Computed values

With PBEsol on r2SCAN geometries, we obtain for Al_i migration in Mo3Si (Pm-3n) (remark: not checked against measurements) an E_int − E_min, with E_int for the true interstitial and E_min for the lowest-energy form, on a host site of 0.05 eV.
With optB86b-vdW on r2SCAN geometries, we obtain for Ca migration by the vacancy mechanism in Ta2C (P-3m1) (on Ta's site, paired with a vacancy of Ta, rich limits set by the pure elements or spontaneous vacancies, ignoring other compounds) (remark: the same calculation in r2SCAN missed its lab check; diffusion in real samples may be far faster) an activation energy for diffusion including vacancy formation in the tantalum-rich limit of 8.18 eV and an activation energy for diffusion including vacancy formation in the carbon-rich limit of 7.19 eV.
With HSE06 on r2SCAN geometries, we obtain for an In atom (bonded to 7 O at 2.07 to 2.50 Å) in amorphous multicomponent oxide with In, Ga and Zn cations in a mole ratio of 1:4:1 (defect-free, melt-quenched sample 5) (remark: such values missed their lab check, which had only other elements; a learned potential made the glass) a ¹¹⁵In quadrupolar coupling constant C_Q of 192 MHz.
With HSE06 on r2SCAN geometries, we obtain for an O atom (bonded to 3 In and 1 Ga; 3.84 Å from the defect) at interstitial H (charge +1; as a hydroxyl; nearest metals Ga at 2.4 Å, Zn at 2.5 Å, Ga at 3.2 Å, Ga at 3.3 Å and In at 3.4 Å) in amorphous phase of InGaZnO4 (270 K/ps quench) (remark: such values missed their lab check; a learned potential made the glass) a ¹⁷O C_Q of -2.24 MHz.
Calculations on Co at the Σ9 (114)[1-10] symmetric tilt boundary in face-centred cubic Ir (on Ir sites, solute coverage 3.19 atoms/nm²) with r2SCAN + Landauer transport (remark: this method missed its lab check on pure metals' clean boundaries; a lower structure may exist; the functionals differ widely on the added resistance; what a magnetic solute adds depends strongly on the functional; may not be converged) yield a change in specific resistance relative to the clean grain boundary of 0.052 fΩ m², an area-specific resistance of 0.602 fΩ m², an electron reflection coefficient R (mean) of 55.3 % and a ballistic Landauer conductance per unit area of 0.9177 ×10¹⁵ S/m².
With transition-state theory on rev-vdW-DF2//r2SCAN+rVV10, we obtain for the reaction O-ZrI3* + NH3 → O-ZrI2(NH2)* + HI (co-reactant's ligand exchange; following O-H* + ZrI4 → O-ZrI3* + HI; the grafted Zr is bonded to one O and one OH of the surface) on SiO2(101) (α-cristobalite, 4.9 single silanols/nm²) (simulation cell of area 1.63 nm²) (remark: r2SCAN+rVV10 missed its lab check on barriers; the products lie above the transition state) a log10(r/s⁻¹) per free site from the gas at 1 Torr and 200 °C of -2.8, a log10(r/s⁻¹) per free site from the gas at 1 Torr and 300 °C of -2.0, a log10(r/s⁻¹) per free site from the gas at 1 Torr and 400 °C of -1.4, a common logarithm of the rate coefficient in s⁻¹ for reaction from the adsorbed state at T = 100 °C of -6.7, a common logarithm of the rate coefficient in s⁻¹ for reaction from the adsorbed state at T = 200 °C of -2.6 and a common logarithm of the rate coefficient in s⁻¹ for reaction from the adsorbed state at T = 300 °C of 0.0.
Calculations on a Ruddlesden-Popper Sr5Ti4O13 supercell (2 f.u.) in which Ba replaces 2 of the Sr atoms (lowest-energy configuration found, relaxed to zero stress, space group Cm) with r2SCAN+rVV10 (remark: not checked against measurements) yield a maximum O displacement from the ideal position of 0.11 Å.
With binary-encounter-Bethe (BEB) theory on G0W0 levels//ωB97X-D3(BJ), we obtain for gaseous Si(vinyl)F3 (name: trifluoro(vinyl)silane) (remark: this method missed its lab check) a maximum total electron-impact ionization cross section of 10.2 Å².
Calculations on V_Si near the SiO2/Si0.5Ge0.5(001) interface (Si0.5Ge0.5 pseudomorphic to Si) (2.2 angstroms inside the Si0.5Ge0.5 from interface 1, at a site with 2 Ge and 2 Si bonds) with HSE06 hybrid DFT (remark: one site in one model; this method missed its lab check) yield a Franck–Condon (vertical) charge transition level, -1 → -2, above the Si0.5Ge0.5 valence band edge of 0.88 eV, a reorganization energy in the final charge state, q = -1 → -2 of 0.20 eV, a Franck–Condon (vertical) charge transition level, -2 → -1, above the Si0.5Ge0.5 valence band edge of 0.36 eV, a reorganization energy in the final charge state, q = -2 → -1 of 0.32 eV and a ΔQ (-1/-2) of 4.6 amu^½ Å.
With PBEsol on rescaled r2SCAN geometries, we obtain for a freestanding (10-11) thin film (t = 0.43 nm) of NbSi2 (P6_222) (11-layer slab, Si-terminated on both sides, outermost Si–Si interlayer spacing 0.67 Å before relaxation, transport along [11-2-3] at 300 K) (remark: not checked against measurements; the relaxation wasn't fully converged; functionals differ widely on its moments) a ballistic Landauer conductance per width of 2.24 G₀/nm, a Sharvin conductance per unit area of 0.406 ×10¹⁵ S/m², a Sharvin conductance per unit area relative to the bulk value of 1.08, a fraction of bulk conductivity at the same constant scattering time of 0.355 and a G↑/(G↑ + G↓) in the ballistic limit (↑ = majority spin) of 47 %.
With DD-PBE0 on HSE06 geometries, we obtain for Mg on In's site next to N on O's site in bixbyite In2O3 (Ia-3) (charge +2, spin 1, on the In site with 6 O at a mean 2.19 Å, about C1 symmetry, nucleus: In with 5 O at 2.09 to 2.19 Å and 1 N at 2.55 Å, 2.55 Å from the atom with the most spin) (remark: the isotropic part lacks core polarization) a ¹¹⁵In isotropic hyperfine constant of -21.5 MHz and a ¹¹⁵In dipolar hyperfine coupling T (A∥ = A_iso + 2T) of 5.99 MHz.
With HSE06 hybrid DFT, we obtain for an N vacancy near the interface of SiO2 on Si3N4 (model 2) (distance to interface 2 = 4.9 Å, in a-Si3N4, Si coordination number 3) (remark: one site in one model; the carrier is trapped on other atoms nearby; its rebonding leaves an atom further out short of a bond; not converged with the cell's size; this method missed its lab check) a U_eff = E(q+1) + E(q−1) − 2E(q) at q = +1 of 1.76 eV.
Calculations on the Mo(N(CH3)2)4* → Mo(N(CH3)2)3* + N(CH3)2* step on C-covered Mo(321) (7.2 C atoms per nm²) (A = 1.67 nm²) with harmonic transition-state theory on rev-vdW-DF2 (remark: this method missed its lab check on clean surfaces' barriers; the surface itself rearranges) yield a base-10 logarithm of the per-site reverse rate constant in s⁻¹ at 300 °C and unit coverages of -13.3 and a log10 of the reactive sticking probability at 300 °C, assuming no blocking by the layer of 0.0.
Calculations on interstitial O near the interface of amorphous Al2O3 on amorphous InGa3Zn2O8 (5.8 Å into the amorphous InGa3Zn2O8 from interface 1, bonded to 1 O at charge +2, bonded to 1 Ga + 2 In + 1 Zn at charge -2) with TASK (remark: one site in one model; the defect moves or rebonds away from this site; the same calculation in HSE06 missed its lab check) yield a U_eff = E(q+1) + E(q−1) − 2E(q) at q = +1 of -0.02 eV.
Calculations on SiHMe3 adsorbed on amorphous HfO2 with 6.7 F per nm² (coverage 0.84 × 10¹⁴ cm⁻², molecular state) with r2SCAN+rVV10 (remark: one small patch, and a learned potential made the glass; the surface is metastable, as it has a lower form) yield a net Bader charge of the adsorbate of 0.06 e and a vacuum-level change caused by the adsorbate of -0.63 eV.
Calculations on the etch step (*Si)2(*SiH)SiH + F2(g) → (*Si)2SiHF + *SiHF (F2 breaking the Si-Si dimer bond; biaxially strained by -2%) on (2×1) Si(100) with one hydrogen atom chemisorbed on each atom of the surface dimers (in-plane cell area of 1.14 nm²) with r2SCAN+rVV10 (remark: the molecule's second half may instead land elsewhere or escape) yield a change in zero-point energy from the separated reactants to the product of 0.09 eV.
With LDA on r2SCAN+rVV10 geometries, we obtain for a shorted metal-ferroelectric-metal structure of Pca2_1 Hf0.5Zr0.5O2(001) with Hf-terminated HfN(111) as top and bottom electrodes (thickness: 8 cation planes, alloy: ordered, electrodes: HfN (B1) strained to the film, model: abrupt single-domain, P reference: cubic fluorite) (remark: the same calculation in HSE06 missed its lab check; the electrode is strained by up to 5.3%; the film became distorted at an interface) an electron Schottky barrier height with polarization pointing away from the interface of 0.76 eV and an electron Schottky barrier height with polarization pointing toward the interface of 0.31 eV.
Calculations on the reaction Mg* + 2 HCl(g) + THF(g) → Mg vacancy holding 2 H + MgCl2(THF)(g) at a top Mg atom (originally bonded to 5 O) on (100)-oriented MgO with a clean surface (cell area 1.41 nm²) with r2SCAN+rVV10 (remark: not checked against measurements) yield a ΔE_overall per atom removed of -0.29 eV.
Calculations on the gas-phase ligand exchange Mo(N(CH3)2)4 + Al(CH3)3 → Mo(N(CH3)2)3(CH3) + Al(N(CH3)2)(CH3)2 with ωB97M-V//ωB97X-D3(BJ) (remark: not checked against measurements; a ground state's spin is unsure) yield a reaction enthalpy ΔHr (298 K) of 2.8 kJ mol⁻¹, a reaction free energy ΔG at 100 °C and 1 bar of -2.4 kJ mol⁻¹, a reaction free energy ΔG at 200 °C and 1 bar of -4.6 kJ mol⁻¹, a reaction free energy ΔG at 300 °C and 1 bar of -6.8 kJ mol⁻¹ and a reaction free energy ΔG at 400 °C and 1 bar of -9.2 kJ mol⁻¹.
With r2SCAN with a full core hole, we obtain for an O atom (neighbours Ga at 1.83 Å (which has 4 O), Ga at 1.85 Å (4 O), Zn at 1.97 Å (4 O); 3.06 Å from the defect) at an O vacancy (charge +2; the missing O was bonded to 3 Ga; nearest metals Ga at 2.7 Å, Ga at 2.7 Å, Ga at 3.3 Å, Zn at 3.3 Å and Ga at 3.3 Å) in amorphous Ga-Zn oxide (Ga:Zn = 2:1) (1 eV broadening, energy scale calibrated to ZnO's measured peak) (remark: not checked against measurements; a learned potential made the glass) an oxygen K-edge photoabsorption cross section at peak 1 of 4 of 1.17 Mb, an O K-edge XAS peak cross-section (peak 2 of 4) of 0.41 Mb, a σ_abs at the 3rd of 4 O K-edge peaks of 0.42 Mb and a σ_peak (O K-edge, peak 4 of 4) of 0.42 Mb.
With r2SCAN meta-GGA, we obtain for a Ga atom (bonded to 5 O at 1.87 to 2.23 Å) in amorphous oxide of Ga and Zn in the atomic ratio 5:1 (defect-free, melt-quenched sample 8) (remark: such values missed their lab check; a learned potential made the glass) a ⁷¹Ga NMR quadrupolar coupling parameter C_Q of -14.2 MHz and a quadrupole asymmetry parameter η of 0.61.
With HSE06 hybrid DFT, we obtain for O_i near the Al2O3/In0.5Ga0.5As(001) interface with As termination (3.1 Å into the In0.5Ga0.5As from interface 1, the upper As-terminated (001) face of In0.5Ga0.5As against Al2O3, bonded to 1 As + 1 Ga at charge 0, bonded to 1 Al + 1 Ga at charge -2) (remark: one site in one model; one charge is only metastable; its depth differs with its charge; this method missed its lab check; includes rebonding) a ΔQ (0/-2) of 20.6 amu^½ Å.
With r2SCAN meta-GGA, we obtain for Na on Ga's site in Ga7AlAs8 (F-43m) (an ordered alloy, on the 24g site with 4 As neighbours at a mean 2.46 Å) a QTAIM charge of the Na atom with the defect in the -1 charge state of 0.79 e and a QTAIM charge of the Na atom with the defect in the -2 charge state of 0.78 e.
Calculations on the Sb_n cluster (n = 5) on a clean wurtzite ZnO(10-10) slab (lowest-energy isomer identified, without surface reaction) with r2SCAN+rVV10 (remark: this method missed its lab check) yield an energy gain per atom on clustering of isolated adatoms (positive if clustering is favourable) of 0.91 eV, an E_(N−1) + E1 − EN (adsorbed clusters and isolated adatom) of 0.66 eV, a per-atom atomization energy of the supported cluster, to free atoms and the bare surface of 2.71 eV and a dissociation energy into adsorbed 3-atom and 2-atom clusters of 0.49 eV.